Within r2SCAN on r2SCAN+rVV10 geometries, the reaction Si-O + NH3 → Si-NH2 + H-O of one molecule with one Si-O bond in Y2Si2O7 with an amorphous structure (site selected as typical, Si–O distance 1.67 Å, first shell of 4 O for the attacked Si and 2 Si for the leaving O, Si–O–Si = 123°) (remark: barely checked against measurements; a learned potential made the glass; other bonds change too; probably about 0.2 eV too low, to judge by coupled cluster on molecules; the search is unsure in glasses with a metal; includes the molecule's move from another atom, where it may react more easily) is found to have an activation energy Ea from the lowest-energy pre-reaction state at the bond of 0.60 eV.
the aqueous oxidation of the Si-C bond of Si(OH)2F-CH3 (a cluster model of a low-k organosilicate) by H2O2 (3 further explicit waters, etchant at 1 mol/L, multistep oxidation) was studied in DLPNO-CCSD(T)/CBS//B3LYP-D4 plus ωB97M-V/SMD solvation (remark: this method missed its lab check), where its Gibbs free energy of the reactant complex relative to the separated reactants at 25 °C equals 23.3 kJ/mol, its G_rel of the intermediate (adduct, 25 °C, separated reactants as reference) equals 88.9 kJ/mol, its Gibbs energy of the second transition state relative to the separated reactants (C-O forms, Si-C breaks and O-O breaks, 25 °C) equals 158.8 kJ/mol and its Gibbs free energy of the product complex relative to the separated reactants at 25 °C equals -320.6 kJ/mol.
Within r2SCAN+rVV10, the band of the wag of SiH2 bonded to C and Ge (mixed with the rock of CH3 bonded to Si; Si-C stretch of CH3 bonded to Si; one mode per cell) at the reacting site after the step SiH3CH3(g) → SiH2CH3* + H* (at neighbouring atoms of two dimers in one row (bare Ge and bare Ge)) on clean, 2×1-reconstructed (001) face of silicon (slab model with a cell area of 2.4 nm²) (remark: not checked against measurements; the product may have lower forms) is found to have an infrared intensity I⊥ (per cell, field perpendicular to the surface plane) of 4.9 km/mol.
Within r2SCAN-D4//ωB97X-D3(BJ), the gas-phase ion-pair formation e⁻ + Y(OEt)3 → Y(OEt)2⁺ + OEt⁻ + e⁻ (remark: not checked against measurements) is found to have a thermodynamic energy threshold E_thr at 0 K of 8.30 eV.
the gas-phase reaction Hf(OH)3F + H2O → Hf(OH)4 + HF was studied in transition-state theory with Eckart tunneling on PW6B95-D3(BJ)//ωB97X-D3(BJ) (remark: the same calculation in ωB97M-V missed its lab check on rates), where its log₁₀ of the rate coefficient in cm³ molecule⁻¹ s⁻¹ at 100 °C in the high-pressure limit equals -16.8, its log₁₀ of the rate coefficient in cm³ molecule⁻¹ s⁻¹ at 200 °C in the high-pressure limit equals -15.5, its log₁₀ of the rate coefficient in cm³ molecule⁻¹ s⁻¹ at 300 °C in the high-pressure limit equals -15.0 and its log₁₀ of the rate coefficient in cm³ molecule⁻¹ s⁻¹ at 400 °C in the high-pressure limit equals -14.6.
Within ωB97M-V/SMD//B3LYP-D4, the Si–N bond-breaking reaction between HF2⁻ and a cluster mimicking silicon nitride (Si(NH2)3-NH2) under aqueous conditions (with 4 extra explicit water molecules and 1 M etchant, via an associative route) (remark: this method missed its lab check; the change with temperature is unreliable; ωB97M-V's Si-N barriers are far below those from measured etch rates) is found to have a ΔG‡(80 °C, largest rise from reactants or any earlier minimum) of 42.2 kJ/mol and a decadic logarithm of the Eyring–Polanyi rate per bond in s⁻¹ at 80 °C with etchant at 1 mol dm⁻³ of 6.6.
Within ωB97M-V/SMD//B3LYP-D4, the hydrolysis of the Si–O bond of Si(CH3)(OH)2-OSiH3 (a low-k organosilicate cluster model) in aqueous solution (pure water, 2 explicit water molecules added, via the associative pathway) (remark: this method missed its lab check; in ωB97M-V/SMD it lies below a neighboring minimum, so is no barrier from that side) is found to have a ΔG of TS2 vs. separated reactants (H transfer, 25 °C) of 110.1 kJ/mol.
C on S's site in Zn4SeS3 (P-43m) (an ordered alloy) was studied in G0W0 from r2SCAN + r2SCAN relaxation energies (remark: the host's gap may be too narrow; not converged with the cell's size; not checked against measurements), where its (-1/-2) double acceptor level above the valence band equals 2.02 eV.
the InP(110) surface carrying 10.9 adsorbed iodine atoms per nm², with no adsorbates beforehand (in-plane supercell area: 1.47 nm2) was studied in r2SCAN+rVV10 (remark: a rebuilt layer, which a real surface needn't reach), where its ⟨q_Bader⟩ before modification, lifted surface In bonded to 4 added I equals 0.87 e, its average Bader atomic charge after the modification, for lifted surface In bonded to 4 of the added I equals 1.16 e, its average pre-modification In–P bond distance over the unbroken backbonds of lifted surface In coordinated to 4 added I equals 2.509 Å and its average length of the intact In–P back bonds after surface modification (lifted surface In bonded to 4 added I) equals 2.675 Å.
Within one-shot HSE06 on r2SCAN+rVV10 orbitals and geometries, a free-standing (-111) film of 6 cation layers cut from monoclinic (P21/c) ZrO2 (with 2 H2O taken up on each face, doped with 1 Sr for Zr and 1 O vacancy per 44 Å² cell, dopants in the outermost cation layer) (remark: the same calculation in r2SCAN+rVV10 missed its lab check; includes a lasting rearrangement of the host) is found to have a ΔE_seg from the slab center, negative if favorable of -2.032 eV per Sr.
A hafnium-for-aluminum substitution neighboring a nitrogen-for-oxygen substitution (Hf_Al–N_O) in θ-alumina (energetically preferred configuration in each charge state) was studied in DFT-HSE06 (remark: the supercell may bias an open shell's anisotropy; not checked against measurements), where its Fermi level above EV at which the stable charge state changes between -1 and -2, for a hydrostatic volume change of -1.5% equals 6.322 eV, its Fermi level above EV at which the stable charge state changes between -1 and -2, for a hydrostatic volume change of +1.5% equals 6.249 eV, its ε(-1/-2) − E_VBM at -2% biaxial (001) strain equals 6.317 eV, its ε(-1/-2) − E_VBM at +2% biaxial (001) strain equals 6.242 eV, its defect level E(-1/-2) − Ev, uniaxially stressed along [100] to -1% strain equals 6.315 eV and its defect level E(-1/-2) − Ev, uniaxially stressed along [100] to +1% strain equals 6.260 eV.
An iridium-for-gallium substitution (Ir_Ga) in beta-gallium oxide (charge +2, spin 1, on the Ga site with 6 O at a mean 2.00 Å, about Cs symmetry, nucleus: Ga with 6 O at 1.90 to 2.21 Å, 3.17 Å from the atom with the most spin, mean of 2 alike) was studied in DFT-HSE06 (remark: the isotropic part lacks core polarization), where its ⁶⁹Ga principal hyperfine coupling constant (smallest in magnitude) equals 12.3 MHz, its gallium-69 hyperfine parameter along the principal axis of second-strongest coupling equals 12.8 MHz and its ⁶⁹Ga A-tensor eigenvalue of largest magnitude equals 17.1 MHz.
Within r2SCAN on HSE06 geometries, interstitial Ti in zinc-blende GaAs (F-43m) (charge +2, spin 1, about C3v symmetry, nucleus: Ti with 4 Ga at 2.66 to 2.71 Å and 6 As at 2.79 to 2.87 Å, part of the defect and with the most spin) (remark: not checked against measurements) is found to have a quadrupole coupling constant eQV_zz/h for titanium-47 of 21.5 MHz.
Within rev-vdW-DF2, the band of the umbrella of CH3 bonded to Al (one mode per cell) at the reacting site after the step O-H* + AlMe3 → O-AlMe2* + CH4 on hydroxylated monoclinic HfO2(-111) slab carrying 2.3 bridging and 2.3 terminal OH groups per square nanometer (slab model with a cell area of 1.3 nm²) (remark: such values missed their lab check in r2SCAN+rVV10; the product may have lower forms) is found to have a harmonic frequency of 1187 cm^-1.
gaseous TaCl3(NH2) (name: amidotrichlorotantalum) was studied in binary-encounter-Bethe (BEB) theory on G0W0 levels//ωB97X-D3(BJ) (remark: not checked against measurements), where its rate coefficient for ionization by electron impact (Maxwell–Boltzmann distribution, k_BT_e = 2 eV) equals 6.6e-16 m³/s, its rate coefficient for ionization by electron impact (Maxwell–Boltzmann distribution, k_BT_e = 3 eV) equals 4.6e-15 m³/s, its rate coefficient for ionization by electron impact (Maxwell–Boltzmann distribution, k_BT_e = 5 eV) equals 2.7e-14 m³/s and its rate coefficient for ionization by electron impact (Maxwell–Boltzmann distribution, k_BT_e = 10 eV) equals 1.3e-13 m³/s.
Within HISS + one-dimensional multiphonon theory with HSE06 coupling, hydrogen at an interstitial site neighboring an oxygen self-interstitial (H_i–O_i) in bixbyite indium oxide (total magnetic moment 1 μB for q = +2 and 0 μB for q = +1, metastable configuration at q = +2) (remark: the pair isn't bound at some charges; the host also self-traps holes; the repulsion is overstated; such values missed their lab check badly, and real capture can be far faster) is found to have a direct multiphonon hole capture cross-section at 300 K, charge state +1 of 8.5e-23 cm².
Within r2SCAN on r2SCAN+rVV10 geometries, a surface Ti atom (bonded to 5 N, and to Al of the adsorbate; 0.1 Å below the adsorbate-free surface's top heavy atom) beside the adsorbed product of the step AlMe3 → AlMe2* + Me* on clean (100)-oriented TiN surface (θ = 0.86 nm⁻²) (remark: the program warned about the relaxation's electronic state; the product may have lower forms) is found to have a Bader charge on Ti in the ground state of 1.60 e and a Bader charge on core-ionised Ti, counting the hole's positive charge of 1.20 e.
Within rev-vdW-DF2, an adlayer of atomic F on Al-terminated D023-ZrAl3(110) (1.47 nm² cell) (remark: not checked against measurements; the surface itself rearranges; lies above a mixture of thinner and denser layers in rev-vdW-DF2) is found to have an average formation energy per adsorbate at a coverage of 8.2 nm⁻², relative to gas-phase F2 of -4.39 eV, an average formation energy per adsorbate at a coverage of 10.2 nm⁻², relative to gas-phase F2 of -4.41 eV and an average formation energy per adsorbate at a coverage of 12.2 nm⁻², relative to gas-phase F2 of -4.46 eV.
diffusion of the interstitial H along the coincidence interface of C54 TiSi2(001) with bcc Ta(110) (matched at 6:15 surface cells, rotated by 10.7°, Ta strained by 1.6% and 0.2%, with a the shortest axis and c the longest) was studied in DFT-r2SCAN (remark: this method missed its lab check; an idealized interface), where its ΔE_seg (reference: same defect in bulk TiSi2, negative = segregation favored) equals -0.94 eV.
dissociation of adsorbed cyclo[CCHCHCHCH] into cyclo[CCCHCHCH]* and H* on Hf/N-terminated HfN(100) was studied in harmonic transition-state theory on r2SCAN+rVV10//rev-vdW-DF2 (remark: the same calculation in rev-vdW-DF2 missed its lab check on barriers), where its log₁₀ of the forward rate constant kf (s⁻¹) at 200 °C equals -3.9, its log₁₀ of the forward rate constant kf (s⁻¹) at 300 °C equals -1.0, its log₁₀ of the forward rate constant kf (s⁻¹) at 400 °C equals 1.0 and its log10 of the reverse rate constant in s⁻¹ at 300 °C, per site at unit coverages equals 2.3.
Within DFT-r2SCAN, an O atom (bonded to 3 In; 2.39 Å from the defect) at an O vacancy holding one H (charge +1; as H on metal; the missing O was bonded to 3 In and 1 Ga; nearest metals Ga at 2.0 Å, In at 2.1 Å, In at 2.2 Å, In at 2.4 Å and In at 3.6 Å) in amorphous In-Ga oxide (In:Ga = 3:1) (remark: not checked against measurements; a learned potential made the glass; without the cell's charged background, about 0.2 eV higher per unit of positive charge; with the core hole its sign may differ) is found to have an initial-state O 1s core-level shift (CLS) from the mean O binding energy in the defect-free film of -0.06 eV and an initial-state chemical shift of the O 1s XPS binding energy from the same atom's defect-free value of 0.33 eV.
surface-bound Al(C2H5)2F on aluminum-terminated NiAl(100) was studied in r2SCAN+rVV10//rev-vdW-DF2 (remark: the same calculation in rev-vdW-DF2 missed its lab check; some starts fell apart, so it may be short-lived), where its surface binding energy of the adsorbate, Eb (negative if bound) equals -2.43 eV and its formation energy referenced to solid Al and gas-phase CH4, HF and H2 equals -0.61 eV.
Within one-shot HSE06 on r2SCAN+rVV10 orbitals and geometries, a vacuum-separated ZrO2 (010) slab containing 6 cation planes and constructed from the non-centrosymmetric orthorhombic structure (space group Pca2_1) (polar c axis, 2×1 cell, bare, Si-doped with 1 Si replacing Zr per 54 Å² cell, dopants in the second cation layer) (remark: not checked against measurements) is found to have a reaction energy for Si doping from alpha-cristobalite, expelling monoclinic-phase ZrO2 of 0.921 eV per Si.
Within r2SCAN-D4/SMD//B3LYP-D4, the aqueous cleavage of the V-O bond of VO(OH)2-OVO(OH)2 (a cluster model of V2O5) by HF2⁻ (3 further explicit waters, etchant at 1 mol/L, a path on which the metal first binds the new group) (remark: this method missed its lab check; the change with temperature is unreliable; the metal has fewer neighbors than in many solids, so may react far more easily than its film; the metal may hold too few waters; ωB97M-V's barriers on metals are below measured ones; forms with a further bridge, which can be much lower, were left out) is found to have a decadic logarithm of the Eyring–Polanyi rate per bond in s⁻¹ at 80 °C with etchant at 1 mol dm⁻³ of 8.0.
the first transition state in the aqueous cleavage of the Si-Si bond of SiH2-Si on an edge of a ten-atom cage cut from silicon and capped with H, as on a (100) face (a cluster model of silicon) by NH2O⁻ (3 further explicit waters, etchant at 1 mol/L, associative path; at this point: Si-O forms) was studied in ωB97M-V/SMD//B3LYP-D4, where its bond order (Wiberg) of the Si–Si linkage to the departing fragment equals 0.98, its IAO partial charge of the central Si equals 0.30 e, its net atomic charge of the leaving Si from IAO population analysis equals 0.04 e and its Wiberg bond order (WBO) of the forming silicon–oxygen bond equals 0.14.
Within ωB97X-D3(BJ), the gas-phase reaction WH3Br2 + H2 → WH4Br + HBr is found to have a 298 K reaction entropy at 1 bar of 30.0 J/(mol K) and a zero-point energy correction to the reaction enthalpy of 3.8 kJ/mol.
O migration along the hcp Ru (11-23)[1-100] symmetric tilt GB was studied in RPBE (remark: the same calculation in r2SCAN missed its lab check), where its solute segregation energy from the preferred site in bulk ruthenium (negative for binding) equals -1.60 eV.
C on B's site next to a vacancy of B in h-BN (P63/mmc) (at the measured lattice, charge -1, spin 1/2, about Cs symmetry, nucleus: B with 3 N at 1.39 to 1.50 Å, 1.39 Å from the atom with the most spin) was studied in DFT-HSE06 (remark: in a test radical the isotropic part was over 25% off the all-electron value), where its ¹¹B Fermi contact term A_iso equals 5.07 MHz and its b(¹¹B) (A∥ = a + 2b) equals 5.37 MHz.
A phosphorus-for-carbon substitution neighboring a carbon self-interstitial (P_C–C_i) in 4H-silicon carbide (at the h site of C, total magnetic moment 1 μ_B for q = 0 and 0 μ_B for q = -1) was studied in DFT-HSE06 (remark: such values missed their lab check), where its spectral width of the emission at T = 0 K (e⁻ capture, initial q = 0) equals 0.36 eV and its full width at half maximum of the emission band at 0 K for hole capture at charge -1 equals 0.41 eV.
the reaction MoCl4* → MoCl3* + Cl* on Mo(321) precovered with 7.2 Cl per nm² (1.11 nm² cell) was studied in harmonic transition-state theory on r2SCAN+rVV10//rev-vdW-DF2 (remark: the same calculation in rev-vdW-DF2 missed its lab check on clean surfaces' barriers; the layer rearranges into a higher form than its reference, and a lower one may exist; an adsorbed state may be short-lived; it may split as it lands; the saddle has no imaginary mode on a rigid slab; the saddle is mainly another motion than the bond's breaking; may be too fast, as any rise to the separated fragments isn't counted), where its log₁₀ of the forward rate constant kf (s⁻¹) at 200 °C equals 12.0, its log₁₀ of the forward rate constant kf (s⁻¹) at 300 °C equals 12.1 and its log₁₀ of the forward rate constant kf (s⁻¹) at 400 °C equals 12.1.
Within r2SCAN+rVV10, the band of the symmetric Co-Mo stretch of Mo bonded to Cl, four Co and two O (mixed with the motion of the slab's own bonds; one mode per cell) at the reacting site after the step MoO2Cl2 → MoO2Cl* + Cl* on uncovered (0001) face of cobalt (slab model with a cell area of 0.8 nm²) (remark: the product may have lower forms) is found to have an average bond length for the stretching mode of 2.339 Å and a k∥ (Cartesian, interatomic, along the bond) of 6.4 eV/Å².
Within HSE06-D3(BJ)//r2SCAN+rVV10, the etch step (*N)(*O)2Si(OH) + H2O(g) → (*N)(*O)Si(OH)2 + *OH (H2O breaking the Si-O back bond, with a neighbouring group of the surface as the proton's relay) on a-Si2N2O (1.7 NH2 nm⁻², 3.4 OH nm⁻², 3.4 NH nm⁻²) (scission of the 1.63 Å bond at the Si with starting bonds Si-O 1.62, 1.63, 1.63 Å and Si-N 1.71 Å, in-plane cell area 1.18 nm²) (remark: not checked against measurements; its edge-sharing tetrahedra may be unusually reactive; one patch of a glass that a learned potential made; one site of one small amorphous model; the surface is metastable, as it has a lower form) is found to have an E_rxn (product minus isolated reactants) of 0.15 eV.